Relaxed structures from a DFT study of these cases:
- a Si vacancy with added H near the interface of HfO2 on Si(001)
- a Si vacancy near the interface of HfO2 on Si(001)

They can include metastable forms and reference structures, such as a clean host or a free molecule. Learned potentials proposed many of the starting structures, and made any amorphous part.

A periodic cell (H5Hf39O90Si103, charge -2, net moment 1 μB), relaxed in r2SCAN:
237
Lattice="10.8885 0 0 0 10.8885 0 -0.3885 -0.5417 31.6355" pbc="T T T"
O 1.336 9.336 0.148
O 1.196 4.136 0.261
Si 7.641 8.373 0.373
Si 0.166 10.467 0.392
Si 5.366 10.707 0.425
Si 2.41 3.061 0.532
Si 10.873 5.177 0.646
Si 7.451 3.168 0.727
Si 5.834 4.964 0.715
Si 2.4 8.209 0.683
Si 1.241 1.3 1.672
Si 9.331 9.464 1.686
Si 6.545 1.326 1.838
Si 9.31 4.013 1.922
Si 3.98 4.093 1.916
Si 6.702 6.784 1.889
Si 3.936 9.491 1.875
Si 1.148 6.734 1.963
Si 8.02 -0.033 3.108
Si 10.733 2.589 3.145
Si 2.557 0.003 3.175
Si 5.289 8.112 3.227
Si 10.634 8.138 3.197
Si 5.224 2.648 3.275
Si 2.594 5.427 3.268
Si 8.057 5.459 3.294
Si 9.361 1.288 4.543
Si 1.201 4 4.532
Si 1.161 9.508 4.521
Si 6.673 9.503 4.529
Si 3.884 1.306 4.624
Si 6.633 4.049 4.572
Si 3.919 6.788 4.623
Si 9.391 6.791 4.655
Si 5.298 -0.052 5.922
Si 10.704 -0.053 5.929
Si 8.009 2.673 5.909
Si 10.767 5.384 5.932
Si 2.525 8.151 5.922
Si 2.536 2.68 5.958
Si 5.276 5.4 5.958
Si 7.995 8.155 5.95
Si 1.168 1.315 7.292
Si 6.648 1.315 7.3
Si 3.909 4.04 7.326
Si 9.376 4.035 7.268
Si 1.212 6.756 7.318
Si 6.64 6.782 7.295
Si 3.914 9.488 7.272
Si 9.357 9.49 7.328
Si 2.55 -0.045 8.623
Si 8.023 5.412 8.618
Si 5.259 8.127 8.645
Si 7.999 -0.039 8.696
Si 5.282 2.669 8.676
Si 10.718 2.686 8.651
Si 2.565 5.406 8.707
Si 10.719 8.113 8.677
Si 3.884 1.289 10.012
Si 9.373 1.347 10.034
Si 1.19 4.015 10.05
Si 6.681 4.066 9.985
Si 9.363 6.736 10.039
Si 1.219 9.482 10.012
Si 6.593 9.482 10.037
Si 3.954 6.767 10.052
Si -0.124 -0.016 11.364
Si 5.254 -0.015 11.409
Si 2.579 2.67 11.412
Si 7.976 2.685 11.378
Si 5.291 5.347 11.386
Si 10.728 5.379 11.423
Si 2.582 8.136 11.392
Si 7.943 8.074 11.37
Si 9.308 9.521 12.603
Si 6.359 1.613 12.701
Si 4.127 3.828 12.747
Si 1.281 6.717 12.743
Si 1.228 1.306 12.817
Si 9.353 4.021 12.799
Si 6.616 6.697 12.803
Si 3.888 9.5 12.812
Si 7.851 0.131 13.754
Si 10.69 8.141 13.939
Si 2.751 5.275 14.06
Si 5.226 8.067 14.143
Si -0.116 2.704 14.181
Si 8.008 5.363 14.216
Si 2.589 -0.004 14.263
H 5.59 3.549 14.788
Si 6.67 9.603 15.15
Si 9.202 1.292 15.265
Si 9.49 6.759 15.387
Si 1.125 9.41 15.396
Si 1.375 4.041 15.527
Si 4.028 1.314 15.569
Si 3.93 6.672 15.621
Si 6.642 4.089 15.705
Si 8.128 8.342 16.401
Si 10.33 10.595 16.521
Si 1.991 7.6 16.615
Si 0.364 5.838 16.677
Si 5.51 -0.023 16.756
Si 7.655 2.244 16.779
Si 2.991 2.896 16.908
Si 5.171 5.218 17.157
O 9.186 9.485 17.2
O 7.019 7.652 17.34
O 6.644 1.057 17.38
O 4.09 4 17.657
H 8.389 2.795 17.95
O 10.593 0.444 17.991
H 2.188 8.016 18.026
O 5.064 9.842 18.022
O -0.021 5.418 18.203
O 2.41 2.416 18.403
O 5.73 5.811 18.594
Hf 5.984 8.023 19.008
Hf 9.223 10.249 19.272
Hf 0.989 1.41 19.423
O 7.715 9.005 19.421
O 1.673 10.315 19.531
O 3.903 7.91 19.597
Hf 3.68 10.012 19.679
O 10.567 2.852 19.78
O 8.573 6.181 19.85
O 8.079 0.908 19.89
Hf 10.107 4.877 19.934
O 4.304 1.082 19.952
O 5.947 3.04 20.031
Hf 3.898 3.195 20.095
O 10.117 8.769 20.278
Hf 6.812 4.997 20.433
O 2.465 4.591 20.477
O 8.486 3.797 20.62
O 5.471 9.77 20.653
O 10.481 0.396 20.77
Hf 6.23 0.949 20.754
O 6.516 7.179 20.776
O 4.801 5.098 21.047
O 2.048 1.977 21.068
Hf 3.33 6.639 21.123
Hf 8.388 7.878 21.166
Hf 9.206 2.037 21.35
O 0.327 5.285 21.531
Hf 0.85 9.601 21.455
O 1.501 7.661 21.573
O 2.932 10.096 21.628
O 7.622 9.904 21.898
O 7.311 1.977 22.171
O 4.003 2.921 22.197
Hf 1.664 3.815 22.258
O 4.397 7.688 22.34
O 9.123 6.356 22.42
O 6.885 4.955 22.489
O 5.249 0.527 22.646
O -0.233 2.837 22.557
Hf 3.207 0.911 22.696
Hf 5.698 9.122 22.724
O 10.154 8.737 22.825
O 3.019 5.453 22.928
Hf 0.147 6.773 22.981
Hf 4.992 4.536 23.187
O 1.035 -0.261 23.276
O 7.407 7.977 23.268
O 9.2 0.79 23.41
O 2.035 2.262 23.676
Hf 8.614 9.769 23.71
Hf 7.817 6.022 24.006
Hf 0.202 1.491 24.073
Hf 6.785 1.504 24.07
O 0.852 5.056 24.055
O 1.626 7.744 24.34
O 5.958 3.251 24.379
O 6.657 10.374 24.429
O 3.301 -0.229 24.47
O 5.708 5.999 24.509
O 9.927 6.67 24.837
O 4.96 8.599 24.751
Hf 2.607 6.007 24.934
O 3.646 4.251 25.082
O 8.536 4.428 25.21
Hf 1.658 9.603 25.232
O 0.239 2.872 25.532
O 5.132 1.352 25.6
O 8.845 9.625 25.706
O 0.727 0.419 25.794
O 7.981 1.524 25.77
Hf 10.508 4.818 25.756
O 7.642 7.041 25.851
Hf 4.784 10.289 25.87
Hf 5.665 7.265 26.085
Hf 4.377 3.009 26.389
O 1.404 5.667 26.541
O 3.652 6.84 26.486
Hf 9.403 7.783 26.561
O 0.339 8.729 26.717
Hf 7.795 3.294 26.843
O 3.053 9.505 26.769
O 5.936 4.192 26.888
O 6.226 9.212 27.048
Hf 8 -0.125 27.307
Hf 0.475 1.836 27.349
O 2.504 2.702 27.337
O 9.771 3.391 27.355
O 9.892 6.004 27.51
O 4.496 0.333 27.938
O 9.816 0.505 27.859
O 7.101 1.713 28.031
Hf 2.328 6.671 28.108
O 6.104 6.74 28.109
O 8.893 8.905 28.214
O 1.433 0.229 28.545
O 7.824 4.338 28.738
O 3.671 5.294 28.677
Hf -0.072 9.728 28.673
O 4.729 2.959 28.764
Hf 3.121 9.937 28.782
Hf 5.853 4.896 28.875
Hf 10.088 4.634 29.015
O 1.639 8.465 28.982
O 0.528 2.981 29.087
O 6.935 -0.436 29.19
Hf 2.504 3.622 29.151
O 1.198 5.372 29.18
O 4.379 8.457 29.243
Hf 6.362 8.486 29.173
Hf 5.631 1.174 29.279
O 7.489 7.354 30.478
O 10.218 10.232 30.509
O 4.437 -0.024 30.651
O 2.778 2.422 30.729
O 5.368 4.864 30.793
H 7.269 2.291 30.88
O 9.774 5.112 30.913
H 2.661 6.991 31.16
O 6.09 9.012 31.569

A periodic cell (H5Hf39O90Si103, charge +1), relaxed in r2SCAN:
237
Lattice="10.8885 0 0 0 10.8885 0 -0.3885 -0.5417 31.6355" pbc="T T T"
O 1.356 9.359 0.15
O 1.236 4.161 0.257
Si 7.664 8.377 0.371
Si 0.182 10.481 0.405
Si 5.381 10.706 0.427
Si 2.437 3.071 0.53
Si 0.015 5.188 0.648
Si 7.477 3.179 0.708
Si 5.853 4.968 0.718
Si 2.416 8.22 0.667
Si 1.266 1.314 1.664
Si 9.352 9.47 1.685
Si 6.574 1.337 1.821
Si 9.338 4.015 1.903
Si 4.009 4.098 1.921
Si 6.727 6.79 1.881
Si 3.954 9.49 1.865
Si 1.174 6.748 1.956
Si 8.047 -0.018 3.092
Si 10.76 2.6 3.127
Si 2.584 0.014 3.155
Si 5.316 8.121 3.209
Si 10.662 8.15 3.188
Si 5.267 2.658 3.27
Si 2.623 5.444 3.256
Si 8.091 5.467 3.268
Si 9.394 1.301 4.522
Si 1.229 4.013 4.505
Si 1.193 9.522 4.502
Si 6.699 9.516 4.502
Si 3.918 1.31 4.596
Si 6.68 4.069 4.561
Si 3.95 6.806 4.606
Si 9.418 6.794 4.63
Si 5.326 -0.044 5.893
Si 10.74 -0.034 5.903
Si 2.576 2.693 5.913
Si 8.06 2.692 5.893
Si 5.316 5.426 5.931
Si 10.797 5.394 5.9
Si 2.559 8.172 5.903
Si 8.022 8.165 5.909
Si 1.228 1.328 7.253
Si 6.674 1.336 7.25
Si 9.438 4.045 7.263
Si 3.95 4.053 7.27
Si 1.237 6.767 7.273
Si 6.671 6.814 7.274
Si 3.948 9.508 7.259
Si 9.383 9.498 7.273
Si 2.595 -0.016 8.613
Si 8.019 -0.027 8.619
Si -0.066 2.699 8.633
Si 5.311 2.688 8.623
Si 2.605 5.411 8.636
Si 8.055 5.43 8.571
Si 10.746 8.132 8.615
Si 5.293 8.163 8.64
Si 9.438 1.32 9.917
Si 6.701 4.081 9.924
Si 3.929 1.34 10.003
Si 1.312 4.032 10.047
Si 3.95 6.776 9.989
Si 9.391 6.763 9.968
Si 1.242 9.493 9.954
Si 6.622 9.552 10.017
Si 8.124 2.733 11.209
Si -0.11 -0.025 11.298
Si -0.094 5.413 11.311
Si 5.331 5.407 11.311
Si 2.583 8.141 11.332
Si 7.974 8.118 11.287
Si 5.268 0.052 11.423
Si 2.693 2.685 11.492
Si 6.72 1.54 12.609
Si 9.429 4.068 12.639
Si 9.374 9.466 12.557
Si 1.254 6.75 12.687
Si 6.642 6.756 12.689
Si 3.876 9.499 12.75
Si 1.19 1.321 12.752
Si 4.179 4.054 12.858
Si 8.008 0.025 13.779
Si 10.573 7.997 13.933
Si 7.859 5.194 13.97
Si 2.38 -0.165 14.132
Si 10.712 2.714 14.096
Si 2.64 5.355 14.052
Si 5.243 8.096 14.065
Si 6.175 3.31 14.195
H 4.595 1.697 14.578
Si 6.651 9.602 15.13
Si 9.123 1.407 15.287
Si 9.275 6.61 15.377
Si 0.923 9.365 15.372
Si 1.246 4.069 15.451
Si 3.794 6.814 15.503
Si 3.699 1.061 15.61
Si 7.137 2.402 16.243
Si 8.025 8.303 16.435
Si 10.188 -0.251 16.551
Si 1.833 7.609 16.647
Si 5.414 -0.082 16.719
Si 0.22 5.805 16.679
Si 2.796 2.889 16.807
O 6.37 1.224 17.125
H 7.403 3.538 17.175
Si 4.686 5.428 17.235
O 9.091 9.47 17.183
O 4.001 3.968 17.343
O 6.898 7.646 17.368
O 10.548 0.4 18.015
H 2.107 8.003 18.048
O 4.994 9.869 18.003
O 2.284 2.328 18.245
O -0.073 5.353 18.199
O 5.502 5.803 18.531
Hf 5.933 8.056 19.09
Hf 9.207 10.23 19.318
O 7.695 8.985 19.43
Hf 0.97 1.405 19.469
O 1.639 10.3 19.545
O 3.852 7.904 19.6
Hf 3.631 10.012 19.741
O 10.534 2.827 19.781
O 8.051 0.9 19.864
O 8.541 6.13 19.854
O 4.326 1.059 19.951
Hf 10.084 4.848 19.978
O 5.962 3.029 20.066
Hf 3.947 3.153 20.32
O 10.088 8.737 20.314
O 2.485 4.559 20.492
Hf 6.824 4.937 20.538
O 5.462 9.706 20.637
O 8.495 3.77 20.706
O 10.457 0.374 20.784
Hf 6.24 0.856 20.804
O 6.492 7.107 20.752
O 2.071 1.978 21.071
O 4.806 5.057 21.12
Hf 3.313 6.624 21.175
Hf 8.357 7.853 21.187
Hf 9.187 1.993 21.406
O 0.331 5.287 21.539
Hf 0.826 9.583 21.498
O 1.501 7.653 21.596
O 2.92 10.069 21.652
O 7.592 9.926 21.893
O 7.283 1.926 22.205
O 4.036 2.867 22.307
Hf 1.627 3.822 22.305
O 9.119 6.357 22.423
O 4.402 7.676 22.356
O 6.901 4.923 22.548
O -0.247 2.831 22.563
O 5.209 0.45 22.667
Hf 3.16 0.853 22.793
Hf 5.676 9.124 22.799
O 10.167 8.75 22.858
O 3.005 5.441 22.956
Hf 0.14 6.775 23.013
O 7.405 7.981 23.246
O 1.062 -0.22 23.267
Hf 4.995 4.549 23.285
O 9.218 0.775 23.394
O 2.009 2.276 23.694
Hf 8.604 9.771 23.735
Hf 0.184 1.493 24.114
Hf 6.76 1.498 24.127
O 0.837 5.052 24.069
Hf 7.837 6.03 24.051
O 5.965 3.259 24.45
O 1.615 7.747 24.358
O 3.281 -0.244 24.526
O 5.727 6.02 24.532
O 6.673 10.365 24.452
O 9.917 6.675 24.85
O 4.954 8.611 24.778
Hf 2.594 6.016 24.975
O 3.659 4.271 25.113
O 8.537 4.438 25.231
Hf 1.64 9.583 25.307
O 5.113 1.341 25.615
O 0.243 2.878 25.558
O 8.871 9.637 25.716
O 0.709 0.412 25.809
O 7.996 1.533 25.767
Hf 10.506 4.819 25.79
O 7.643 7.077 25.855
Hf 4.763 10.287 25.94
Hf 5.666 7.276 26.127
Hf 4.39 3.017 26.429
O 3.649 6.856 26.5
O 1.397 5.683 26.565
Hf 9.402 7.789 26.596
O 0.345 8.715 26.756
O 3.038 9.503 26.819
Hf 7.796 3.306 26.869
O 5.944 4.221 26.906
O 6.222 9.216 27.067
Hf 8.009 -0.116 27.325
Hf 0.481 1.844 27.383
O 2.509 2.716 27.353
O 9.774 3.4 27.373
O 9.88 6.009 27.525
O 9.814 0.519 27.882
O 4.485 0.336 27.967
O 7.083 1.713 28.016
Hf 2.337 6.695 28.146
O 6.121 6.755 28.127
O 8.889 8.922 28.229
O 1.43 0.241 28.565
O 3.678 5.308 28.688
Hf -0.073 9.743 28.711
O 4.738 2.971 28.758
O 7.826 4.336 28.759
Hf 5.861 4.911 28.893
Hf 3.12 9.95 28.855
Hf 10.092 4.645 29.038
O 1.635 8.486 29.025
O 0.534 2.995 29.107
O 6.934 -0.421 29.202
Hf 2.51 3.641 29.167
O 1.2 5.391 29.192
O 4.372 8.446 29.245
Hf 6.363 8.499 29.2
Hf 5.634 1.186 29.297
O 7.506 7.356 30.477
O 10.211 10.254 30.532
O 4.427 -0.038 30.653
O 2.808 2.424 30.73
O 5.358 4.872 30.803
H 7.288 2.303 30.86
O 9.787 5.133 30.929
H 2.674 7.001 31.143
O 6.107 9.015 31.563

A periodic cell (H5Hf39O90Si103, net moment 1 μB), relaxed in r2SCAN:
237
Lattice="10.8885 0 0 0 10.8885 0 -0.3885 -0.5417 31.6355" pbc="T T T"
O 1.339 9.351 0.152
O 1.202 4.148 0.267
Si 7.646 8.382 0.375
Si 0.167 10.478 0.394
Si 5.368 10.712 0.424
Si 2.414 3.07 0.531
Si 10.877 5.188 0.644
Si 7.457 3.18 0.721
Si 5.838 4.972 0.713
Si 2.402 8.219 0.675
Si 1.244 1.312 1.667
Si 9.334 9.476 1.685
Si 6.546 1.34 1.831
Si 9.313 4.024 1.916
Si 3.987 4.102 1.915
Si 6.706 6.793 1.885
Si 3.937 9.499 1.869
Si 1.151 6.747 1.956
Si 8.022 -0.016 3.096
Si 10.737 2.602 3.134
Si 2.56 0.015 3.165
Si 5.293 8.124 3.216
Si 10.639 8.152 3.189
Si 5.231 2.66 3.274
Si 2.6 5.441 3.256
Si 8.062 5.471 3.285
Si 9.362 1.304 4.528
Si 1.206 4.015 4.514
Si 1.166 9.522 4.509
Si 6.675 9.521 4.512
Si 3.884 1.316 4.615
Si 6.641 4.066 4.566
Si 3.923 6.802 4.608
Si 9.395 6.805 4.643
Si 5.299 -0.042 5.907
Si 10.703 -0.037 5.91
Si 2.534 2.694 5.942
Si 8.021 2.692 5.899
Si 5.282 5.421 5.944
Si 10.778 5.401 5.91
Si 2.529 8.163 5.904
Si 7.999 8.177 5.927
Si 1.163 1.329 7.274
Si 6.651 1.332 7.273
Si 3.912 4.056 7.299
Si 9.397 4.057 7.253
Si 1.214 6.773 7.297
Si 6.648 6.812 7.273
Si 3.915 9.495 7.257
Si 9.36 9.505 7.307
Si 2.536 -0.043 8.593
Si 5.287 2.689 8.642
Si 10.729 2.704 8.649
Si 8.05 5.455 8.579
Si 5.266 8.146 8.638
Si 7.997 -0.021 8.667
Si 2.569 5.419 8.679
Si 10.722 8.13 8.656
Si 6.699 4.109 9.913
Si 3.872 1.3 9.955
Si 9.366 1.355 10.008
Si 1.209 4.043 10.043
Si 3.945 6.778 10.026
Si 9.373 6.768 10.027
Si 1.208 9.496 9.997
Si 6.606 9.51 10.021
Si -0.138 0.003 11.349
Si 8.001 2.767 11.321
Si 5.344 5.388 11.336
Si 5.217 0.005 11.371
Si 2.598 2.658 11.392
Si 10.74 5.402 11.409
Si 2.577 8.144 11.369
Si 7.951 8.111 11.361
Si 6.354 1.686 12.577
Si 9.288 9.569 12.607
Si 4.227 3.812 12.661
Si 1.31 6.709 12.726
Si 1.21 1.328 12.793
Si 9.365 4.053 12.786
Si 6.63 6.732 12.785
Si 3.889 9.498 12.784
Si 7.806 0.217 13.794
Si 10.687 8.146 13.942
Si 2.83 5.237 14.078
Si 5.223 8.082 14.123
Si 2.524 -0.053 14.201
Si -0.126 2.72 14.168
Si 7.996 5.373 14.189
H 4.839 1.901 14.787
Si 6.663 9.614 15.137
Si 9.203 1.331 15.292
Si 9.468 6.768 15.392
Si 1.101 9.406 15.42
Si 1.348 4.072 15.5
Si 3.942 6.696 15.61
Si 3.883 1.193 15.694
Si 6.684 4.131 15.71
Si 8.106 8.35 16.412
Si 10.306 10.601 16.542
Si 1.992 7.599 16.616
Si 0.343 5.854 16.685
Si 5.53 -0.073 16.795
Si 7.647 2.276 16.793
Si 2.92 2.973 16.931
Si 5.158 5.239 17.128
O 9.164 9.487 17.191
O 6.597 1.091 17.322
O 6.967 7.668 17.309
O 4.055 4.032 17.57
O 10.584 0.429 18.002
H 8.322 2.799 18.008
H 2.224 8.005 18.022
O 5.033 9.827 18.018
O -0.014 5.389 18.193
O 2.369 2.368 18.348
O 5.716 5.792 18.57
Hf 5.973 7.99 19.039
Hf 9.221 10.229 19.299
O 7.715 8.975 19.407
Hf 0.989 1.392 19.465
O 1.668 10.291 19.538
O 3.9 7.88 19.595
Hf 3.668 9.982 19.73
O 10.564 2.832 19.779
O 8.575 6.151 19.84
O 8.073 0.891 19.881
O 4.325 1.048 19.932
Hf 10.108 4.856 19.948
O 5.962 3.015 20.033
Hf 3.929 3.161 20.204
O 10.114 8.745 20.292
O 2.473 4.555 20.49
Hf 6.824 4.959 20.459
O 5.481 9.72 20.65
O 8.5 3.777 20.651
O 10.477 0.376 20.778
Hf 6.238 0.889 20.78
O 6.519 7.133 20.77
O 2.072 1.958 21.078
O 4.808 5.057 21.064
Hf 3.329 6.609 21.145
Hf 8.385 7.855 21.177
Hf 9.2 2.01 21.378
O 0.331 5.274 21.532
Hf 0.845 9.575 21.48
O 1.509 7.642 21.579
O 2.936 10.065 21.648
O 7.626 9.897 21.887
O 7.301 1.943 22.182
O 4.037 2.875 22.242
Hf 1.65 3.807 22.284
O 4.408 7.663 22.342
O 9.128 6.346 22.417
O 6.896 4.934 22.503
O -0.234 2.823 22.559
O 5.237 0.472 22.654
Hf 3.192 0.869 22.752
O 10.17 8.732 22.838
Hf 5.698 9.103 22.756
O 3.023 5.43 22.937
Hf 0.15 6.761 22.996
Hf 5.007 4.526 23.227
O 1.056 -0.252 23.271
O 7.416 7.967 23.257
O 9.212 0.775 23.399
O 2.03 2.259 23.686
Hf 8.617 9.76 23.72
Hf 7.831 6.011 24.02
Hf 0.199 1.479 24.093
Hf 6.782 1.489 24.095
O 0.853 5.041 24.057
O 1.628 7.732 24.345
O 5.979 3.247 24.409
O 6.675 10.357 24.434
O 3.294 -0.247 24.5
O 5.721 5.996 24.514
O 9.929 6.66 24.839
O 4.963 8.595 24.758
Hf 2.611 5.997 24.949
O 3.66 4.244 25.093
O 8.543 4.421 25.213
Hf 1.654 9.579 25.269
O 0.246 2.863 25.543
O 5.129 1.336 25.597
O 8.867 9.619 25.709
O 0.721 0.402 25.801
O 7.995 1.517 25.766
Hf 10.512 4.806 25.768
O 7.648 7.043 25.848
Hf 4.781 10.277 25.899
Hf 5.671 7.259 26.098
Hf 4.384 2.998 26.406
O 1.407 5.661 26.546
O 3.656 6.835 26.488
Hf 9.406 7.773 26.574
O 0.35 8.707 26.737
Hf 7.797 3.292 26.849
O 3.053 9.489 26.791
O 5.939 4.194 26.894
O 6.231 9.204 27.051
Hf 8.01 -0.129 27.311
O 2.509 2.698 27.343
Hf 0.48 1.829 27.364
O 9.773 3.384 27.36
O 9.892 5.994 27.512
O 4.494 0.328 27.942
O 9.819 0.499 27.868
O 7.095 1.706 28.018
Hf 2.33 6.673 28.117
O 6.116 6.739 28.113
O 8.895 8.901 28.218
O 1.435 0.224 28.554
O 7.826 4.329 28.743
O 3.674 5.296 28.679
Hf -0.069 9.724 28.689
O 4.734 2.958 28.764
Hf 3.125 9.934 28.811
Hf 5.857 4.895 28.878
Hf 10.089 4.629 29.021
O 1.644 8.466 29.004
O 0.532 2.979 29.095
O 6.938 -0.436 29.192
Hf 2.507 3.625 29.154
O 1.199 5.373 29.182
Hf 6.371 8.485 29.177
Hf 5.635 1.171 29.279
O 4.388 8.453 29.25
O 7.497 7.359 30.485
O 10.21 10.242 30.516
O 4.432 -0.026 30.65
O 2.786 2.427 30.733
O 5.364 4.871 30.795
H 7.281 2.3 30.878
O 9.773 5.121 30.916
H 2.666 7 31.156
O 6.097 9.022 31.577

A periodic cell (H5Hf39O90Si103, charge -3), relaxed in r2SCAN:
237
Lattice="10.8885 0 0 0 10.8885 0 -0.3885 -0.5417 31.6355" pbc="T T T"
O 1.323 9.329 0.147
O 1.187 4.136 0.255
Si 7.629 8.368 0.377
Si 0.159 10.466 0.397
Si 5.35 10.699 0.423
Si 2.401 3.061 0.539
Si 7.435 3.163 0.731
Si 5.825 4.961 0.717
Si 10.865 5.174 0.652
Si 2.387 8.205 0.69
Si 1.232 1.298 1.677
Si 9.32 9.463 1.685
Si 6.531 1.315 1.835
Si 9.302 4.005 1.921
Si 3.97 4.096 1.919
Si 6.692 6.78 1.892
Si 3.925 9.488 1.877
Si 1.135 6.73 1.97
Si 8.014 -0.034 3.106
Si 10.72 2.585 3.145
Si 2.549 0.001 3.175
Si 5.279 8.109 3.228
Si 10.619 8.135 3.197
Si 5.209 2.641 3.267
Si 2.583 5.427 3.273
Si 8.049 5.455 3.291
Si 9.355 1.283 4.548
Si 1.189 3.996 4.536
Si 1.153 9.502 4.52
Si 6.666 9.501 4.529
Si 3.88 1.299 4.624
Si 6.616 4.044 4.56
Si 3.912 6.785 4.628
Si 9.38 6.786 4.658
Si 5.292 -0.052 5.919
Si 10.7 -0.056 5.931
Si 7.996 2.669 5.903
Si 10.757 5.38 5.934
Si 2.517 8.149 5.924
Si 2.53 2.674 5.957
Si 5.266 5.392 5.951
Si 7.986 8.145 5.952
Si 1.167 1.308 7.295
Si 6.644 1.31 7.303
Si 3.907 4.03 7.325
Si 9.362 4.02 7.259
Si 1.21 6.748 7.32
Si 6.634 6.765 7.298
Si 3.912 9.491 7.27
Si 9.355 9.48 7.324
Si 2.564 -0.038 8.635
Si 10.701 2.673 8.636
Si 8.012 5.39 8.623
Si 5.253 8.117 8.636
Si 7.999 -0.047 8.69
Si 5.279 2.663 8.681
Si 2.561 5.395 8.708
Si 10.717 8.106 8.676
Si 3.891 1.301 10.039
Si 9.368 1.338 10.036
Si 1.167 4 10.033
Si 6.672 4.046 10.006
Si 9.353 6.727 10.03
Si 1.226 9.48 10.009
Si 6.578 9.482 10.021
Si 3.957 6.758 10.05
Si 7.929 8.066 11.345
Si -0.113 -0.022 11.362
Si 5.285 0 11.423
Si 2.566 2.698 11.412
Si 7.967 2.655 11.398
Si 5.269 5.332 11.395
Si 10.727 5.373 11.409
Si 2.586 8.134 11.39
Si 9.34 9.468 12.574
Si 1.279 6.711 12.734
Si 1.234 1.316 12.818
Si 6.418 1.558 12.778
Si 4.072 3.856 12.77
Si 9.359 4.009 12.786
Si 6.608 6.694 12.787
Si 3.908 9.504 12.8
Si 7.927 0.073 13.721
Si 10.678 8.087 13.91
Si 2.73 5.319 14.046
Si 5.234 8.071 14.139
Si -0.111 2.709 14.188
Si 7.995 5.348 14.185
Si 2.567 -0.042 14.25
H 5.512 3.563 14.834
Si 6.678 9.619 15.134
Si 9.21 1.281 15.256
Si 9.466 6.744 15.374
Si 1.092 9.38 15.351
Si 1.379 4.069 15.517
Si 3.929 6.694 15.624
Si 6.631 4.098 15.683
Si 3.35 0.757 16.351
Si 8.123 8.346 16.399
Si 10.34 10.593 16.514
Si 1.981 7.615 16.61
Si 7.644 2.257 16.739
Si 0.353 5.85 16.671
Si 5.505 -0.054 16.774
Si 2.964 2.975 16.974
Si 5.209 5.255 17.15
O 9.191 9.482 17.197
O 6.568 1.116 17.312
O 7.053 7.618 17.351
O 4.141 4.031 17.637
H 8.375 2.769 17.93
O 10.597 0.431 17.992
H 2.161 8.061 18.016
O 5.217 9.782 18.052
O -0.028 5.423 18.198
O 2.361 2.684 18.512
O 5.753 5.818 18.608
Hf 6.016 8.014 19.016
Hf 9.247 10.239 19.277
Hf 1.033 1.406 19.373
O 7.753 8.978 19.433
O 3.916 7.923 19.593
Hf 3.688 10.037 19.604
O 1.658 10.304 19.566
O 10.577 2.828 19.766
O 8.072 0.89 19.868
O 4.3 1.11 19.902
Hf 10.119 4.86 19.927
O 8.589 6.173 19.871
O 5.949 3.053 20.039
Hf 3.891 3.235 20.109
O 10.141 8.762 20.295
Hf 6.828 5.001 20.442
O 2.475 4.648 20.516
O 8.495 3.784 20.6
O 5.472 9.802 20.64
Hf 6.222 0.975 20.733
O 10.493 0.398 20.759
O 6.531 7.186 20.807
O 2.052 1.99 21.062
O 4.816 5.112 21.058
Hf 3.34 6.66 21.124
Hf 8.405 7.879 21.181
Hf 9.226 2.025 21.327
Hf 0.876 9.609 21.449
O 0.315 5.281 21.538
O 1.514 7.662 21.587
O 2.961 10.114 21.597
O 7.639 9.889 21.9
O 7.332 1.969 22.156
O 3.998 2.937 22.202
Hf 1.667 3.825 22.268
O 4.407 7.704 22.349
O 9.131 6.359 22.443
O 6.899 4.955 22.497
O 5.254 0.552 22.634
O -0.232 2.836 22.552
Hf 3.208 0.915 22.684
Hf 5.706 9.137 22.703
O 10.164 8.739 22.848
O 3.033 5.467 22.947
Hf 0.156 6.777 22.988
Hf 5.001 4.544 23.191
O 1.057 -0.248 23.267
O 7.411 7.98 23.29
O 9.207 0.785 23.418
O 2.038 2.268 23.677
Hf 8.617 9.765 23.718
Hf 7.822 6.027 24.015
Hf 0.207 1.494 24.068
Hf 6.796 1.509 24.054
O 0.86 5.058 24.062
O 5.978 3.255 24.368
O 1.635 7.745 24.351
O 6.651 10.383 24.42
O 3.311 -0.228 24.462
O 5.712 6.001 24.517
O 4.967 8.602 24.755
Hf 2.618 6.009 24.943
O 9.939 6.671 24.851
O 3.654 4.249 25.096
O 8.544 4.43 25.219
Hf 1.668 9.608 25.23
O 0.241 2.873 25.532
O 5.133 1.362 25.596
O 8.835 9.622 25.717
O 0.73 0.421 25.791
O 7.979 1.521 25.774
Hf 10.515 4.821 25.764
O 7.649 7.036 25.866
Hf 4.793 10.295 25.862
Hf 5.671 7.274 26.087
Hf 4.374 3.003 26.404
O 3.66 6.844 26.495
O 1.412 5.668 26.552
Hf 9.409 7.784 26.569
O 0.34 8.738 26.716
Hf 7.798 3.29 26.841
O 3.058 9.514 26.765
O 5.94 4.183 26.894
O 6.23 9.216 27.053
Hf 8 -0.128 27.315
Hf 0.475 1.837 27.347
O 2.503 2.7 27.345
O 9.774 3.39 27.357
O 9.899 6.006 27.519
O 4.502 0.338 27.938
O 9.819 0.506 27.86
O 7.105 1.71 28.04
Hf 2.34 6.673 28.12
O 6.108 6.739 28.114
O 8.901 8.907 28.223
O 1.437 0.232 28.544
O 7.83 4.336 28.74
O 3.677 5.287 28.68
Hf -0.068 9.731 28.679
O 4.731 2.956 28.772
Hf 3.126 9.942 28.782
Hf 5.86 4.894 28.879
Hf 10.09 4.633 29.021
O 1.64 8.47 28.982
O 0.528 2.98 29.089
O 6.934 -0.441 29.199
Hf 2.503 3.621 29.161
O 1.204 5.372 29.188
O 4.365 8.44 29.227
Hf 6.352 8.483 29.182
Hf 5.636 1.173 29.288
O 7.482 7.351 30.48
O 10.22 10.239 30.511
O 4.424 -0.041 30.637
O 2.772 2.418 30.734
O 5.371 4.866 30.794
H 7.25 2.287 30.88
O 9.771 5.113 30.914
H 2.648 6.987 31.165
O 6.072 9.001 31.555
